Compound; Case; Functional; Shortest adsorbate–surface C–Ni distance [Å]
hexafluoroacetylacetone (enol) adsorbed on bare Ni(111); not dissociated, surface concentration 1.20E14 cm-2; rev-vdW-DF2; 1.96